{"compound": "Bi2OTeCl2", "space_group": "P-4m2, #115", "method": "DFT-PBEsol", "calculated density [g cm⁻³]": 7.132, "average nearest-neighbor distance [angstrom]": 2.930, "lattice parameter along the a axis [angstrom]": 4.383, "c [angstrom]": 7.666, "mean Te-site bond distance (CN = 4) [angstrom]": 2.789}
{"compound": "InGaSb2", "space_group": "P3m1, #156", "method": "DFT-r2SCAN", "calculated density [g cm⁻³]": 5.545, "average nearest-neighbor distance [angstrom]": 2.710, "lattice parameter along the a axis [angstrom]": 4.472, "c [angstrom]": 7.401, "mean Ga-site bond distance (CN = 4) [angstrom]": 2.704}
{"compound": "CPb3", "space_group": "Pm, #6", "method": "DFT-PBEsol", "calculated density [g cm⁻³]": 9.214, "average nearest-neighbor distance [angstrom]": 2.482, "lattice parameter along the a axis [angstrom]": 7.989, "b [angstrom]": 3.529, "c [angstrom]": 12.16, "angle between the a and c axes of the conventional cell [°]": 92.24}
{"compound": "Ga4Se3Te3", "space_group": "P2/m, #10", "method": "PBE+D3(BJ)", "calculated density [g cm⁻³]": 6.369, "average nearest-neighbor distance [angstrom]": 2.633, "lattice parameter along the a axis [angstrom]": 6.744, "b [angstrom]": 3.890, "c [angstrom]": 9.136, "angle between the a and c axes of the conventional cell [°]": 102.2}
{"compound": "ZrTaSi2", "space_group": "Cmmm", "method": "DFT-PBE", "calculated density [g cm⁻³]": 8.059, "average nearest-neighbor distance [angstrom]": 2.645, "lattice parameter along the a axis [angstrom]": 3.732, "b [angstrom]": 4.746, "c [angstrom]": 7.641, "mean Zr-site bond distance (CN = 12) [angstrom]": 2.945}
{"compound": "CdZnSSe", "space_group": "Cm, #8", "method": "DFT-PBEsol", "calculated density [g cm⁻³]": 5.075, "average nearest-neighbor distance [angstrom]": 2.404, "lattice parameter along the a axis [angstrom]": 7.015, "b [angstrom]": 4.050, "c [angstrom]": 6.653, "angle between the a and c axes of the conventional cell [°]": 90.00}
{"compound": "TaNbW2Se8", "space_group": "Cmmm, #65", "method": "DFT (LDA)", "calculated density [g cm⁻³]": 8.158, "average nearest-neighbor distance [angstrom]": 2.484, "lattice parameter along the a axis [angstrom]": 8.746, "b [angstrom]": 8.812, "c [angstrom]": 6.726, "mean Se-site bond distance (CN = 3) [angstrom]": 2.518}
{"compound": "TaNbN2", "space_group": "Pmm2, #25", "method": "DFT-PBEsol", "calculated density [g cm⁻³]": 11.77, "average nearest-neighbor distance [angstrom]": 2.209}
{"compound": "K3LuI6", "space_group": "Fm-3m, #225", "method": "DFT-PBE", "calculated density [g cm⁻³]": 3.475, "average nearest-neighbor distance [angstrom]": 3.303, "lattice parameter along the a axis [angstrom]": 12.63, "mean Lu-site bond distance (CN = 6) [angstrom]": 2.964}
{"compound": "Ta3WC4", "space_group": "Pmmm, #47", "method": "DFT-r2SCAN", "calculated density [g cm⁻³]": 14.68, "average nearest-neighbor distance [angstrom]": 2.215, "lattice parameter along the a axis [angstrom]": 3.137, "b [angstrom]": 4.447, "c [angstrom]": 6.283, "mean W-site bond distance (CN = 6) [angstrom]": 2.217}
{"compound": "Pt4GeSi3", "space_group": "Pm, #6", "method": "DFT-PBE", "calculated density [g cm⁻³]": 12.35, "average nearest-neighbor distance [angstrom]": 2.446, "lattice parameter along the a axis [angstrom]": 5.710, "b [angstrom]": 3.659, "c [angstrom]": 6.032, "angle between the a and c axes of the conventional cell [°]": 90.20}
{"compound": "Bi2FeScO6", "space_group": "P4/mmm", "method": "DFT-PBEsol", "calculated density [g cm⁻³]": 8.493, "average nearest-neighbor distance [angstrom]": 2.072, "lattice parameter along the a axis [angstrom]": 3.955, "c [angstrom]": 7.685, "mean Bi-site bond distance (CN = 12) [angstrom]": 2.771}
{"compound": "In2Cd3SnO8", "space_group": "Cm, #8", "method": "DFT-r2SCAN", "calculated density [g cm⁻³]": 6.720, "average nearest-neighbor distance [angstrom]": 2.111, "lattice parameter along the a axis [angstrom]": 18.46, "b [angstrom]": 3.471, "c [angstrom]": 6.316, "angle between the a and c axes of the conventional cell [°]": 96.64}
{"compound": "CoFe", "space_group": "Pm-3m, #221", "method": "DFT-PBEsol", "remark": "doubtful: the cells may differ in a second way, such as a distortion that only some of them made, so their differences needn't come from the stated change", "calculated density [g cm⁻³]": 8.722, "average nearest-neighbor distance [angstrom]": 2.421, "measured": "density 8.2 g/cm³ (wairauite)"}
{"compound": "RhCu", "space_group": "Pmma, #51", "method": "DFT-PBE", "calculated density [g cm⁻³]": 10.40, "average nearest-neighbor distance [angstrom]": 2.602}
{"compound": "B3N2As", "space_group": "Imm2, #44", "method": "DFT-r2SCAN", "calculated density [g cm⁻³]": 4.548, "average nearest-neighbor distance [angstrom]": 1.662, "lattice parameter along the a axis [angstrom]": 2.856, "b [angstrom]": 8.592, "c [angstrom]": 4.029, "mean N-site bond distance (CN = 4) [angstrom]": 1.661}
{"compound": "K2TiWO6", "space_group": "R3m, #160", "method": "DFT-PBE", "calculated density [g cm⁻³]": 5.297, "average nearest-neighbor distance [angstrom]": 2.033, "lattice parameter along the a axis [angstrom]": 5.632, "c [angstrom]": 13.90, "mean K-site bond distance (CN = 6) [angstrom]": 2.784}
{"compound": "Hf4CN3", "space_group": "Pm-3m", "method": "DFT-PBEsol", "calculated density [g cm⁻³]": 13.82, "average nearest-neighbor distance [angstrom]": 2.259, "lattice parameter along the a axis [angstrom]": 4.519, "mean Hf-site bond distance (CN = 6) [angstrom]": 2.259}
{"compound": "rutile NiF2", "space_group": "P4_2/mnm, #136", "method": "DFT-PBEsol", "calculated density [g cm⁻³]": 4.907, "average nearest-neighbor distance [angstrom]": 1.985, "lattice parameter along the a axis [angstrom]": 4.637, "c [angstrom]": 3.044, "mean Ni-site bond distance (CN = 6) [angstrom]": 1.993, "measured": "density 4.72 g/cm³ (pycnometry in benzene), a = 4.65, c = 3.083 Å (rutile)"}
{"compound": "In3GaO6", "space_group": "R-3", "system": "R-3 order with 50% unlike pairs", "method": "DFT-PBEsol", "calculated density [g cm⁻³]": 7.069, "average nearest-neighbor distance [angstrom]": 2.058, "lattice parameter along the a axis [angstrom]": 5.390, "c [angstrom]": 28.58}
{"compound": "Fe3TlSe3", "space_group": "P63/m", "system": "spins alternating (0001) planes", "method": "DFT-PBE", "calculated density [g cm⁻³]": 6.851, "average nearest-neighbor distance [angstrom]": 2.570}
{"compound": "ThAs", "space_group": "Pm-3m, #221", "method": "DFT-r2SCAN", "calculated density [g cm⁻³]": 10.48, "average nearest-neighbor distance [angstrom]": 3.161, "lattice parameter along the a axis [angstrom]": 3.650, "mean As-site bond distance (CN = 8) [angstrom]": 3.161}
{"compound": "Cu2AgAl", "space_group": "Fm-3m", "method": "DFT-PBEsol", "calculated density [g cm⁻³]": 8.038, "average nearest-neighbor distance [angstrom]": 2.600, "lattice parameter along the a axis [angstrom]": 6.004, "mean Ag-site bond distance (CN = 8) [angstrom]": 2.600}
{"compound": "PbSnO3", "space_group": "Amm2", "method": "DFT-PBE", "calculated density [g cm⁻³]": 8.624, "average nearest-neighbor distance [angstrom]": 2.129, "lattice parameter along the a axis [angstrom]": 4.132, "b [angstrom]": 5.872, "c [angstrom]": 5.934, "mean Sn-site bond distance (CN = 6) [angstrom]": 2.092, "measured": "PbSnO3 (phase not stated): density 8.1 g/cm³"}